At the r2SCAN + Landauer transport level, the [1-100] symmetric tilt grain boundary with boundary plane (22-49) in hcp Ru (remark: this method missed its lab check; may not be converged) shows an areal resistance of 0.691 fΩ m², a mean probability of electron backscattering at the interface of 54.9 % and an area-normalised Landauer conductance, G/A of 0.7952 ×10¹⁵ S/m².

According to PBEsol + spin-orbit coupling + Landauer transport, the Σ21 (541)[-111] symmetric tilt grain boundary in bcc W (remark: the same calculation in r2SCAN missed its lab check) has an areal resistance of 1.38 fΩ m², a mean probability of electron backscattering at the interface of 51.4 % and an area-normalised Landauer conductance, G/A of 0.3715 ×10¹⁵ S/m².